- scheelite-type HfGeO4, substitutional Nb on the Hf site (Nb_Hf): the study of a defect in DD-RSH-CAM (with r2SCAN's lattice and size correction) defect's donor level by DD-RSH-CAM, below the conduction-band bottom 3.73 eV, defect's acceptor level by DD-RSH-CAM, above the valence-band top 5.56 eV, defect's deepest level by DD-RSH-CAM, from the nearer band edge 3.73 eV
- Y3Ru2Au [P4/mmm]: r2SCAN density 8.90 g/cm³, energy above competing phases 0 meV/atom, cohesive energy 5.28 eV/atom, states at Fermi level 0.49 per eV per atom